| Formula | Symmetry | System | Functional | Result |
|---|---|---|---|---|
| SrTeO4 | Pbcn | - | r2SCAN+rVV10 | density 5.07 g/cm³; energy above competing phases -90 meV/atom; cohesive energy 4.66 eV/atom |
| TlInS2 | C2/c | no spin | r2SCAN+rVV10 | density 5.87 g/cm³; cohesive energy 3.45 eV/atom |